Simulation summary

## perovskite polymorph of KNbO$_{3}$, biaxially strained (001) film, ε = -3%, space group P4mm, pseudo-cubic frame with a ≤ b
r2SCAN+rVV10 results
remark: not checked against measurements; the cell is polar, so this may be a frozen ferroelectric's response
ionic polarization calculated from formal charges: 36.3 μC/cm²

## rutile TiO$_{2}$ codoped with 1 Al_Ti and 1 Cl_O per 8 f.u., most stable ordering identified (Cm), optimized at zero stress, undistorted rutile axes labeled so that a ≤ b
DFT (PBEsol) results
remark: not checked against measurements; the cell is polar, so this may be a frozen ferroelectric's response; undoped rutile TiO2 comes out much too soft; includes local shifts around the defects
ionic polarization calculated from formal charges: 25.5 μC/cm²

## perovskite CaTiO3 with 3 La for Ca and 3 Al for Ti in 8 formula units, one quasi-random cell, stress-free, space group P1, pseudocubic axes a ≤ b ≤ c
DFT-LDA results
remark: not checked against measurements; the perovskite cell's tilts and polarity may come from its cation order; the cell is polar, so this may be a frozen ferroelectric's response; includes local shifts around the defects
ionic polarization calculated from formal charges: 4.0 μC/cm²

## (La, Al) co-substituted perovskite SrTiO$_{3}$ (1 La on Sr sites and 1 Al on Ti sites per 4 formula units), lowest arrangement found, (111) film clamped to the lattice of SrRuO3, space group P1, pseudocubic axes a ≤ b ≤ c
DFT (PBEsol) results
remark: not checked against measurements; functionals disagree on how polar it is; for one orientation of the dopants; the cell is polar, so this may be a frozen ferroelectric's response; omits the quantum motion that keeps real SrTiO3 non-polar; includes local shifts around the defects
ionic polarization calculated from formal charges: 5.3 μC/cm²

## superlattice of alternating rutile TiO$_{2}$ and HfO$_{2}$ layers in the (100) orientation, bilayer period of 5 + 1 cation planes, zero-stress P2/m phase, directions indexed as in ideal rutile
DFT-LDA results
remark: not checked against measurements; the rutile cell can't hold a distortion that may lower it; functionals disagree on whether it's polar; undoped rutile TiO2 comes out much too soft
ionic polarization calculated from formal charges: 0.0 μC/cm²

## perovskite polymorph of SrTiO$_{3}$, (001) film clamped to the lattice of SrRuO3, space group Cc, pseudocubic axes a ≤ b
r2SCAN+rVV10 results
remark: not checked against measurements; functionals disagree on how polar it is; the cell is polar, so this may be a frozen ferroelectric's response; its symmetry isn't settled; omits the quantum motion that keeps real SrTiO3 non-polar
ionic polarization calculated from formal charges: 11.0 μC/cm²

## BaTiO$_{3}$ in the perovskite structure with 1 vacant Ba site and 1 vacant O site for every 8 formula units, stress-free monoclinic Cm phase, most stable ordering found, pseudocubic frame with a ≤ b ≤ c
r2SCAN+rVV10 results
remark: not checked against measurements; the cell is polar, so this may be a frozen ferroelectric's response; includes local shifts around the defects
ionic polarization calculated from formal charges: 18.3 μC/cm²

## anatase TiO$_{2}$ supercell of 8 formula units with 1 Al and 1 P substituting for Ti, lowest-energy configuration found, zero stress, space group P1, axes of the ideal anatase cell with a ≤ b
r2SCAN+rVV10 results
remark: not checked against measurements; the cell is polar, so this may be a frozen ferroelectric's response; includes local shifts around the defects
ionic polarization calculated from formal charges: 20.0 μC/cm²

## rutile-type TiO$_{2}$ with 2 Zr substituted for Ti per 8 formula units, single quasi-random cell, stress σ = 0, SG P1, a ≤ b (ideal rutile axes)
DFT-LDA results
remark: not checked against measurements; the cell is polar, so this may be a frozen ferroelectric's response; undoped rutile TiO2 comes out much too soft; includes local shifts around the defects
ionic polarization calculated from formal charges: 5.8 μC/cm²

## perovskite CaTiO3, (110) film clamped to the lattice of SrRuO3, space group Pna21, pseudocubic axes a ≤ b
DFT-LDA results
remark: not checked against measurements; the cell is polar, so this may be a frozen ferroelectric's response
ionic polarization calculated from formal charges: 14.7 μC/cm²

## (Y, F) co-substituted perovskite SrTiO$_{3}$ (1 Y on Ti sites and 1 F on O sites per 8 formula units), lowest-energy config. found, stress = 0, SG P1, pseudocubic a ≤ b ≤ c
r2SCAN+rVV10 results
remark: not checked against measurements; the cell is polar, so this may be a frozen ferroelectric's response; omits the quantum motion that keeps real SrTiO3 non-polar; includes local shifts around the defects
ionic polarization calculated from formal charges: 19.2 μC/cm²

## anatase-phase TiO$_{2}$ in which 1 La and 1 V replace Ti atoms in a cell of 8 formula units, lowest-energy ordering found, mechanically free, monoclinic Cm, ideal anatase axes chosen so that a ≤ b
r2SCAN+rVV10 results
remark: not checked against measurements; functionals give different space groups; the cell is polar, so this may be a frozen ferroelectric's response; includes local shifts around the defects
ionic polarization calculated from formal charges: 9.4 μC/cm²

## (In, F) co-substituted perovskite SrTiO$_{3}$ (1 In on Ti sites and 1 F on O sites per 8 formula units), lowest-energy config. found, stress = 0, SG P1, pseudocubic a ≤ b ≤ c
DFT-LDA results
remark: not checked against measurements; the cell is polar, so this may be a frozen ferroelectric's response; omits the quantum motion that keeps real SrTiO3 non-polar; includes local shifts around the defects
ionic polarization calculated from formal charges: 9.8 μC/cm²

## rutile-type TiO$_{2}$ with 2 Te substituted for Ti per 8 formula units, SQS, no configurational averaging, zero stress, space group: Cm, axes: ideal rutile cell, a ≤ b
DFT-LDA results
remark: not checked against measurements; the cell is polar, so this may be a frozen ferroelectric's response; undoped rutile TiO2 comes out much too soft; includes local shifts around the defects
ionic polarization calculated from formal charges: 19.6 μC/cm²

## perovskite cell of 8 BaTiO$_{3}$ units with 1 of its barium atoms replaced by calcium, stress-free, space group Cm, pseudocubic axes a ≤ b ≤ c
DFT (PBEsol) results
remark: not checked against measurements; functionals give different space groups; the cell is polar, so this may be a frozen ferroelectric's response; includes local shifts around the defects
ionic polarization calculated from formal charges: 25.1 μC/cm²

## SrTiO$_{3}$ perovskite (2 In_Ti + 1 O vacancy per 8 f.u.), lowest-energy config. found, stress = 0, SG P1, pseudocubic a ≤ b ≤ c
r2SCAN+rVV10 results
remark: not checked against measurements; the cell is polar, so this may be a frozen ferroelectric's response; omits the quantum motion that keeps real SrTiO3 non-polar; includes local shifts around the defects
ionic polarization calculated from formal charges: 10.4 μC/cm²